DFT results

With DFT-HSE06, we obtain for Sc4HfTiIn6 (I4/mmm) ((001) in-plane biaxial strain of +0.75%) (remark: doubtful) an elastic strain energy of 1.167 meV per atom and a mean biaxial stress (tension positive) of 1.114 GPa. Calculations on In7N2P4As (R3m) (-0.75% strain applied along the [11-20] axis) with r2SCAN+D4 yield an elastic strain energy of 0.318 meV per atom and a uniaxial tensile stress (negative in compression) of -0.642 GPa.